rhombohedral Be3BC (R-3m) was studied in r2SCAN+rVV10, where its magnetization M equals 0.0 Bohr magnetons per atom. monoclinic In3Cd2Co2Sc4 (P2/m) was studied in r2SCAN (remark: the magnetic order is undecided), where its magnetization M equals 0.0 Bohr magnetons per atom. orthorhombic FeMoSi (Pnma) was studied in r2SCAN, where its magnetization M equals 0.0 Bohr magnetons per atom. KNbF6 (P42/mcm) was studied in r2SCAN, where its magnetization M equals 0.0 Bohr magnetons per atom. BaZnO2 (P3121) was studied in HSE06, where its magnetization M equals 0.0 Bohr magnetons per atom. Within r2SCAN+U, orthorhombic Ni7O8 (Cmmm) is found to have a magnetization M of 0.3 Bohr magnetons per atom. 2H-NbLiS2 (P63/mmc) was studied in r2SCAN+rVV10, where its magnetization M equals 0.0 Bohr magnetons per atom. Within r2SCAN, tetragonal Au2Li2Rb (I4/mmm) is found to have a magnetization M of 0.0 Bohr magnetons per atom. monoclinic VRuO4 (Cm) was studied in r2SCAN (remark: the magnetic order is undecided), where its magnetization M equals 0.0 Bohr magnetons per atom. Within r2SCAN, tetragonal VLi2KO4 (I-42m) is found to have a magnetization M of 0.0 Bohr magnetons per atom. Cs2EuF6 (I4/mmm) was studied in r2SCAN, where its magnetization M equals 0.6 Bohr magnetons per atom. rhombohedral Be2Ni7Ti3 (R-3m) was studied in r2SCAN, where its magnetization M equals 0.1 Bohr magnetons per atom. Within HSEsol, ZnAl2Te4 (I-4) is found to have a magnetization M of 0.0 Bohr magnetons per atom. Within r2SCAN+U+rVV10, orthorhombic FeCl3 (Immm) is found to have a magnetization M of 0.0 Bohr magnetons per atom. orthorhombic Pr4SbO4I (Cmmm) was studied in PBE (remark: 4f moments left out), where its magnetization M equals 0.0 Bohr magnetons per atom. Al2Te5 (C2/m) was studied in r2SCAN+rVV10, where its magnetization M equals 0.0 Bohr magnetons per atom.